Simulation summary

With DFT (LDA), we obtain for NiRh2 (Immm) (in the unit cell of IrRh2) a net moment of 0.00 μB/atom.